Simulation summary

Crystal, Case, Method, Remark, Result
a-Al₂O₃ with 7.2 F/nm², "reaction Hf(MeCp)2Me(OMe) → Hf(MeCp)2(OMe)* + Me* (Hf(MeCp)2Me(OMe) = methoxo(methyl)bis(methylcyclopentadienyl)hafnium), surface cell area 2.22 nm²", r2SCAN+rVV10, this method missed its lab check on barriers; a lower path may exist; a structure isn't fully relaxed; one patch of a glass that a learned potential made; the slab has a lower form, activation barrier (from the adsorbed state) 1.73 eV; transition-state energy (relative to the separated reactants) -0.49 eV
Si₀.₅Ge₀.₅(100)-(2×1) slab with one H adsorbed on each atom of the surface dimers, "reaction MoOCl4 → MoOCl3* + Cl* (opening one of the surface's Si-Ge bonds), surface cell area 1.22 nm²", rev-vdW-DF2//r2SCAN+rVV10, r2SCAN+rVV10 missed its lab check on barriers; a lower path may exist; a spin crossing wasn't calculated; a structure isn't fully relaxed; an electron probably moves on adsorption; its electronic state is in doubt; one random arrangement of the alloy; other bonds change too, activation barrier (from the adsorbed state) 0.89 eV
"Pt (111), bare", "reaction Ru(dmpd)2 → C14H21Ru* + H* (by C-H scission; Ru(dmpd)2 = bis(2,4-dimethylpentadienyl)ruthenium), surface cell area 1.07 nm²", optB88-vdW//r2SCAN+rVV10, r2SCAN+rVV10 missed its lab check on barriers; a higher saddle may lie on the way; its electronic state is in doubt; the adsorbed molecule has a nearly broken bond, activation barrier (from the adsorbed state) 1.24 eV
"dehydrated amorphous SiO₂ with 1.4 free OH groups per nm² and strained, exposed Si atoms", "reaction RuCp2 → Ru(C5H5)* + C5H5* (opening one of the surface's Si-O bonds; RuCp2 = bis(cyclopentadienyl)ruthenium), surface cell area 1.45 nm²", rev-vdW-DF2//r2SCAN+rVV10, r2SCAN+rVV10 missed its lab check on barriers; an unconfirmed saddle; one patch of a glass that a learned potential made; the slab has a lower form, activation barrier (from the adsorbed state) 1.17 eV; transition-state energy (relative to the separated reactants) 0.43 eV
OH-terminated amorphous HfO₂ (6.7 OH nm⁻²), "reaction C8H18O3P* + H2O → OctPO3H2 + OH* at a full inhibitor layer of octylphosphonic acid (bound by OctPO3H2 + OH* → PC8H17O3* + H* + H2O; 5.0 per nm²), surface cell area 1.19 nm²", HSE06-D3(BJ)//r2SCAN+rVV10, r2SCAN+rVV10 missed its lab check on layers' densities and losses; a higher saddle may lie on the way; an unconfirmed saddle; one patch of a glass that a learned potential made; other bonds change too; the top comes before the co-reactant splits, activation barrier (from the adsorbed state) 0.72 eV; transition-state energy (relative to the separated reactants) 0.55 eV
bare C54-TiSi2(001), "reaction C2H3O2* + H2O → AcOH + OH* at a full inhibitor layer of acetic acid (bound by AcOH → C2H3O2* + H*; 3.2 per nm²), 1.57 nm² cell", rev-vdW-DF2//r2SCAN+rVV10, r2SCAN+rVV10 missed its lab check on layers' densities and losses; includes a rearrangement of the surface; the slab has a lower form, activation barrier (from the adsorbed state) 0.68 eV
"Si(100)-(2×1), with one Cl on each dimer atom", "reaction SnCl4 → SnCl3* + Cl* (opening one of the surface's Si-Si bonds), 1.18 nm² cell", HSE06-D3(BJ)//r2SCAN+rVV10, "r2SCAN+rVV10 missed its lab check on barriers; an approximate top, which may be no true saddle; its electronic state is in doubt", activation barrier (from the adsorbed state) 2.14 eV; transition-state energy (relative to the separated reactants) 1.73 eV
amorphous WO₃ with 4.1 OH/nm² (model of the native oxide on W), "reaction C5H13O3Si* + H2 → C5H14O3Si + H* at a full inhibitor layer of trimethoxy(propyl)silane (bound by Si(nPr)(OMe)3 + H* → SiC5H13O2* + CH4O; 2.0 per nm²), surface cell area 1.46 nm²", optB88-vdW//r2SCAN+rVV10, r2SCAN+rVV10 missed its lab check on layers' densities and losses; one patch of a glass that a learned potential made; the adsorbed and transition states count from slightly different forms of the surface; the reference surface relaxed to a lower form, activation barrier (from the adsorbed state) 2.11 eV
clean Ge(100)-p(2×2) with buckled dimers, "reaction Si3H8 → Si2H5* + SiH3*, surface cell area 1.28 nm²", r2SCAN+rVV10, this method missed its lab check on barriers; a lower path may exist, activation barrier (from the adsorbed state) 0.88 eV; transition-state energy (relative to the separated reactants) 0.09 eV
4H-SiC(0001) slab with every top-layer silicon atom terminated by one hydrogen atom, "reaction Ru(dmbd)(CO)3 → Ru(dmbd)(CO)2* + CO (Ru(dmbd)(CO)3 = tricarbonyl(2,3-dimethylbutadiene)ruthenium), surface cell area 0.98 nm²", HSE06-D3(BJ)//r2SCAN+rVV10, r2SCAN+rVV10 missed its lab check on barriers; on the hexagonally stacked one of this polytype's two terraces, activation barrier (from the adsorbed state) 1.67 eV; transition-state energy (relative to the separated reactants) 1.09 eV
"H/O/TiN(111) with a full O layer on the next-layer N sites and an H:O ratio of 1:3, H sitting on O", "reaction Ru(cymene)(chd) → Ru(cymene)* + chd (with further changes of bonds; Ru(cymene)(chd) = (1,3-cyclohexadiene)(p-cymene)ruthenium), surface cell area 0.93 nm²", r2SCAN+rVV10, this method missed its lab check on barriers; crowded by its periodic images; other bonds change too, activation barrier (from the adsorbed state) 1.99 eV; transition-state energy (relative to the separated reactants) 0.63 eV
"Ru(0001), with a full layer of H in fcc hollows", "reaction Hf(MeCp)2Me(OMe) → Hf(MeCp)2(OMe)* + Me* (Hf(MeCp)2Me(OMe) = methoxo(methyl)bis(methylcyclopentadienyl)hafnium), 1.01 nm² cell", rev-vdW-DF2//r2SCAN+rVV10, "r2SCAN+rVV10 missed its lab check on barriers; crowded by its periodic images; from a constrained structure, not a true saddle", activation barrier (from the adsorbed state) 0.91 eV